First-principles data

## a regular Si-Si bond near the interface of SiO2 on Si0.5Ge0.5(001) strained to Si, 1.4 Å into the Si0.5Ge0.5 from interface 1, at a site bonded to 1 Ge + 1 O + 2 Si
r2SCAN results
remark: one site in one model; shallow levels aren't counted
stable charge state for EF from EV to EC in Si0.5Ge0.5: 0.00 e

## near-interface Si dangling bond (Ge, O and Si back bonds) with extra Cl in HfO2/SiO2/Si0.5Ge0.5(001) (Si0.5Ge0.5 strained to Si), 0.6 Å into the Si0.5Ge0.5 from interface 1, the upper (001) face of Si0.5Ge0.5 against SiO2
r2SCAN results
remark: one site in one model; shallow levels aren't counted; a lower structure may be missing
stable charge state for EF from EV to EC in Si0.5Ge0.5: 0.00 e